## a-InGaZnO (In:Ga:Zn = 10:1:1), metal with a share of the trapped electrons at an O vacancy holding one H (charge -1; with two electrons trapped on metals)
HSE06 ΔSCF on r2SCAN geometries results
remark: not checked against measurements; a learned potential made the glass; without the cell's charged background, about 0.2 eV higher per unit of positive charge; most sites may ionize in a larger cell; some sites aren't minima in HSE06; some sites include a lasting rearrangement of the glass; most sites are probably less stable than at charge +1
core-level In 3d binding-energy shift (relative to its element's mean in the defect-free film, mean over the 6 sites where it's bonded to 3 O): -0.40 eV
core-level In 3d binding-energy shift (relative to its element's mean in the defect-free film, mean over the 4 sites where it's bonded to 3 O and 1 H): -0.23 eV
core-level In 3d binding-energy shift (relative to its element's mean in the defect-free film, mean over the 20 sites where it's bonded to 4 O): -0.43 eV